{"compound": "WO3", "space_group": "P4/nmm", "system": "at 8 GPa", "method": "r2SCAN meta-GGA", "enthalpy relative to the P4/ncc structure [meV/atom]": 36.41}